Calculated properties

Q: What does rev-vdW-DF2 give for Br substituting for Se (next to 3 Pt) in HfPtSe4 in P-3m1 (1 in 16)?
A: The substitution energy is 0.42 eV.

Q: What does DFT (PBE) give for the alpha-quartz silicon dioxide(0001) surface in P3_221 (9.2-Å-thick slab)?
A: The ionization potential is 8.36 eV.
Experimentally, SiO2 (amorphous) has an ionisation energy of 9.4 eV.

Task: estimate the r2SCAN+D3(BJ) result for In3Ga3S2Se4 in Cm.
Answer: lattice constant a 16.66 Å, lattice constant b 3.814 Å, lattice constant c 12.02 Å, density 4.942 g/cm³, mean distance to the nearest neighbour 2.472 Å and β of the conventional cell 124.8 °

Task: estimate the HSE06@PBE result for the InAlO3(11-20) surface in R3c (7.7-Å-thick slab).
Answer: electron affinity 4.51 eV

Task: estimate the PBE+D3(BJ) result for a 2D form of Ti2N2ClBr in Pmm2 (number of layers: 1).
Answer: mean distance to the nearest neighbour 2.175 Å, height between the outermost atoms 5.352 Å, lattice constant a 3.299 Å and lattice constant b 3.922 Å

Task: estimate the DFT (PBEsol) result for the (100) surface of GeSi5 in Imm2 (5.8 Å film, hydrogen-capped).
Answer: ionization potential 4.78 eV

Q: What does DFT (PBE) give for the D019 MoRh3(0001) surface (4.4-Å-thick slab)?
A: The surface energy is 2.21 J/m².

Task: estimate the SevenNet-l3i5 (machine-learned potential) result for YNi3Rh2 in P6/mmm.
Answer: bulk modulus 158 GPa